Computed values

When H_i in amorphous InGaZnO4 generated with a cooling rate of 270 K/ps (charge -1, as a hydroxyl whose O is bonded to Ga at 1.94 Å, Zn at 2.05 Å, with the next O 2.45 Å from H) is calculated with r2SCAN meta-GGA (remark: a learned potential made the glass; this method's wavenumbers just missed their lab check), the harmonic wavenumber of the O–H stretching mode is 3734 cm⁻¹, the d_O-H is 0.967 Å and the net atomic charge of H from Bader analysis is 0.58 e.

We ran r2SCAN meta-GGA on H_i in a-In-Ga-Zn-O (In:Ga:Zn = 1:2:1) (charge -1, as a hydroxyl whose O is bonded to Ga at 1.95 Å, In at 2.14 Å, with the next O 1.55 Å from H) (remark: a learned potential made the glass; this method's wavenumbers just missed their lab check) and found that its harmonic wavenumber of the O–H stretching mode is 2893 cm⁻¹, its d_O-H is 1.008 Å and its net atomic charge of H from Bader analysis is 0.64 e.

We ran r2SCAN meta-GGA on H_i in a-In-W-O (In:W = 14:1) (charge -1, as a hydroxyl whose O is bonded to In at 2.23 Å, In at 2.38 Å, In at 2.55 Å, with the next O 2.04 Å from H) (remark: a learned potential made the glass; this method's wavenumbers just missed their lab check) and found that its harmonic wavenumber of the O–H stretching mode is 3632 cm⁻¹, its d_O-H is 0.972 Å and its net atomic charge of H from Bader analysis is 0.58 e.

When H_i in a-In-Zn-O (In:Zn = 1:5) (charge +1, as a hydroxyl whose O is bonded to Zn at 1.99 Å, Zn at 2.03 Å, Zn at 2.15 Å, with the next O 2.48 Å from H) is calculated with r2SCAN meta-GGA (remark: a learned potential made the glass; this method's wavenumbers just missed their lab check), the harmonic wavenumber of the O–H stretching mode is 3713 cm⁻¹, the d_O-H is 0.967 Å and the net atomic charge of H from Bader analysis is 0.53 e.

When H_i in a-In-Ga-Zn-O (In:Ga:Zn = 2:2:1) (charge +1, as a hydroxyl whose O is bonded to Zn at 2.00 Å, In at 2.18 Å, with the next O 2.04 Å from H) is calculated with r2SCAN meta-GGA (remark: a learned potential made the glass; this method's wavenumbers just missed their lab check), the harmonic wavenumber of the O–H stretching mode is 3542 cm⁻¹, the d_O-H is 0.976 Å and the net atomic charge of H from Bader analysis is 0.60 e.

When H_i in a-In-Ga-Zn-O (In:Ga:Zn = 5:1:6) (charge +1, as a hydroxyl whose O is bonded to In at 2.24 Å, In at 2.28 Å, In at 2.34 Å, with the next O 1.68 Å from H) is calculated with r2SCAN meta-GGA (remark: a learned potential made the glass; this method's wavenumbers just missed their lab check), the harmonic wavenumber of the O–H stretching mode is 3077 cm⁻¹, the d_O-H is 0.996 Å and the net atomic charge of H from Bader analysis is 0.60 e.

When interstitial H in amorphous In-Ga oxide (In:Ga = 1:5) (charge -1, as a hydroxyl whose O is bonded to Ga at 1.97 Å, Ga at 2.09 Å, Ga at 2.25 Å, with the next O 2.3 Å from H) is calculated with r2SCAN meta-GGA (remark: a learned potential made the glass; this method's wavenumbers just missed their lab check), the harmonic wavenumber of the O–H stretching mode is 3746 cm⁻¹, the d_O-H is 0.964 Å and the net atomic charge of H from Bader analysis is 0.59 e.

When H_i in a-In-Sn-O (In:Sn = 9:1) (charge +1, as a hydroxyl whose O is bonded to In at 2.24 Å, In at 2.32 Å, In at 2.43 Å, with the next O 2.27 Å from H) is calculated with r2SCAN meta-GGA (remark: a learned potential made the glass; this method's wavenumbers just missed their lab check), the harmonic wavenumber of the O–H stretching mode is 3724 cm⁻¹, the d_O-H is 0.967 Å and the net atomic charge of H from Bader analysis is 0.55 e.

When H_i in a-In-Ga-Zn-O (In:Ga:Zn = 2:1:1) (charge +1, as a hydroxyl whose O is bonded to Zn at 2.08 Å, In at 2.17 Å, Zn at 2.21 Å, with the next O 2.41 Å from H) is calculated with r2SCAN meta-GGA (remark: a learned potential made the glass; this method's wavenumbers just missed their lab check), the harmonic wavenumber of the O–H stretching mode is 3641 cm⁻¹, the d_O-H is 0.972 Å and the net atomic charge of H from Bader analysis is 0.58 e.

We ran r2SCAN meta-GGA on H_i in a-In-Ga-Zn-O (In:Ga:Zn = 4:2:3) (charge -1, as a hydroxyl whose O is bonded to In at 2.14 Å, In at 2.20 Å, with the next O 1.88 Å from H) (remark: a learned potential made the glass; this method's wavenumbers just missed their lab check) and found that its harmonic wavenumber of the O–H stretching mode is 3362 cm⁻¹, its d_O-H is 0.983 Å and its net atomic charge of H from Bader analysis is 0.58 e.

When H_i in a-In-Ga-Zn-O (In:Ga:Zn = 1:3:6) (charge -1, as a hydroxyl whose O is bonded to Zn at 1.95 Å, Zn at 2.02 Å, Zn at 2.30 Å, with the next O 1.82 Å from H) is calculated with r2SCAN meta-GGA (remark: a learned potential made the glass; this method's wavenumbers just missed their lab check), the harmonic wavenumber of the O–H stretching mode is 3505 cm⁻¹, the d_O-H is 0.974 Å and the net atomic charge of H from Bader analysis is 0.60 e.

We ran r2SCAN meta-GGA on H_i in a-In-Zn-O (In:Zn = 2:1) (charge -1, as a hydroxyl whose O is bonded to Zn at 2.08 Å, In at 2.24 Å, Zn at 2.26 Å, with the next O 1.87 Å from H) (remark: a learned potential made the glass; this method's wavenumbers just missed their lab check) and found that its harmonic wavenumber of the O–H stretching mode is 3420 cm⁻¹, its d_O-H is 0.980 Å and its net atomic charge of H from Bader analysis is 0.58 e.

When interstitial H in amorphous Ga-Zn oxide (Ga:Zn = 1:1) (charge +1, as a hydroxyl whose O is bonded to Ga at 1.86 Å, Zn at 1.95 Å, with the next O 2.1 Å from H) is calculated with r2SCAN meta-GGA (remark: a learned potential made the glass; this method's wavenumbers just missed their lab check), the harmonic wavenumber of the O–H stretching mode is 3594 cm⁻¹, the d_O-H is 0.973 Å and the net atomic charge of H from Bader analysis is 0.62 e.

We ran r2SCAN meta-GGA on H_i in a-In-Ga-Sn-O (In:Ga:Sn = 4:1:1) (charge -1, as a hydroxyl whose O is bonded to Ga at 1.98 Å, In at 2.16 Å, In at 2.60 Å, with the next O 1.52 Å from H) (remark: a learned potential made the glass; this method's wavenumbers just missed their lab check) and found that its harmonic wavenumber of the O–H stretching mode is 2695 cm⁻¹, its d_O-H is 1.015 Å and its net atomic charge of H from Bader analysis is 0.62 e.

When H_i in a-In-Ga-O (In:Ga = 2:1) (charge -1, as a hydroxyl whose O is bonded to In at 2.19 Å, In at 2.20 Å, In at 2.34 Å, with the next O 1.87 Å from H) is calculated with r2SCAN meta-GGA (remark: a learned potential made the glass; this method's wavenumbers just missed their lab check), the harmonic wavenumber of the O–H stretching mode is 3570 cm⁻¹, the d_O-H is 0.974 Å and the net atomic charge of H from Bader analysis is 0.60 e.

We ran r2SCAN meta-GGA on interstitial H in amorphous In-Ga oxide (In:Ga = 3:1) (charge -1, as a hydroxyl whose O is bonded to In at 2.08 Å, In at 2.17 Å, In at 2.18 Å, with the next O 1.32 Å from H) (remark: a learned potential made the glass; this method's wavenumbers just missed their lab check) and found that its harmonic wavenumber of the O–H stretching mode is 2022 cm⁻¹, its d_O-H is 1.058 Å and its net atomic charge of H from Bader analysis is 0.63 e.